{"formula": "cubic Au2NiSn", "sg": "Fm-3m, no. 225", "xc": "r²SCAN", "density of electronic states g(E) within roughly 0.2 eV on either side of the Fermi level [states/eV per atom]": 0.540, "mean Fermi velocity ⟨v_F⟩ [10⁵ m/s]": 6.522}
{"formula": "rhombohedral LiNbSe3", "sg": "R-3c, no. 167", "xc": "vdW-DF-cx", "remark": "doubtful", "density of electronic states g(E) within roughly 0.2 eV on either side of the Fermi level [states/eV per atom]": 0.164}
{"formula": "trigonal Hf3Nb2", "sg": "P3m1, no. 156", "xc": "r²SCAN", "density of electronic states g(E) within roughly 0.2 eV on either side of the Fermi level [states/eV per atom]": 1.182}
{"formula": "orthorhombic ordered Zr0.5Ti0.5Si", "sg": "Pmmm, no. 47", "case": "at 8 GPa", "xc": "GGA-PBE", "remark": "doubtful: the k-mesh, or the interpolation on it, may be too coarse", "density of electronic states g(E) within roughly 0.2 eV on either side of the Fermi level [states/eV per atom]": 0.484, "mean Fermi velocity ⟨v_F⟩ [10⁵ m/s]": 5.143}
{"formula": "hexagonal Li2InV", "sg": "P6_3/mmc, no. 194", "case": "at 2 GPa", "xc": "GGA-PBE", "density of electronic states g(E) within roughly 0.2 eV on either side of the Fermi level [states/eV per atom]": 0.742, "spin polarisation near the Fermi level [%]": 37.57, "maximum site-projected spin moment [μ_B]": 3.435}
{"formula": "rhombohedral Fe2PF", "sg": "R-3m, no. 166", "xc": "GGA-PBEsol", "remark": "doubtful: the cell's symmetry or starting geometry may have kept it from a lower structure", "density of electronic states g(E) within roughly 0.2 eV on either side of the Fermi level [states/eV per atom]": 0.989, "mean Fermi velocity ⟨v_F⟩ [10⁵ m/s]": 1.536, "spin polarisation near the Fermi level [%]": -53.47, "maximum site-projected spin moment [μ_B]": 1.308}
{"formula": "orthorhombic IrRuGe2", "sg": "Pmc2_1, no. 26", "xc": "TPSS", "density of electronic states g(E) within roughly 0.2 eV on either side of the Fermi level [states/eV per atom]": 0.403}
{"formula": "cubic tantalum", "sg": "Im-3m, no. 229", "xc": "RPBE", "density of electronic states g(E) within roughly 0.2 eV on either side of the Fermi level [states/eV per atom]": 1.357, "mean Fermi velocity ⟨v_F⟩ [10⁵ m/s]": 5.803}
{"formula": "tetragonal Fe3CoPtNi", "sg": "P4mm, no. 99", "xc": "r²SCAN", "density of electronic states g(E) within roughly 0.2 eV on either side of the Fermi level [states/eV per atom]": 0.870, "spin polarisation near the Fermi level [%]": -68.76, "maximum site-projected spin moment [μ_B]": 3.128}
{"formula": "trigonal ZrMoCN", "sg": "P-3m1, no. 164", "case": "+3% biaxial strain in the (0001) plane", "xc": "GGA-PBEsol", "density of electronic states g(E) within roughly 0.2 eV on either side of the Fermi level [states/eV per atom]": 0.597, "E(ε) − E(0) [meV per atom]": 21.33, "average in-plane stress (σ_xx + σ_yy)/2 (tensile > 0) [GPa]": 8.937}
{"formula": "Ga2TeS", "sg": "R-3m", "xc": "WC", "density of electronic states g(E) within roughly 0.2 eV on either side of the Fermi level [states/eV per atom]": 0.457, "mean Fermi velocity ⟨v_F⟩ [10⁵ m/s]": 8.058}
{"formula": "GaSb2P3", "sg": "I-4m2", "case": "on the lattice of GaAl2P3", "xc": "GGA-PBEsol", "density of electronic states g(E) within roughly 0.2 eV on either side of the Fermi level [states/eV per atom]": 0.581}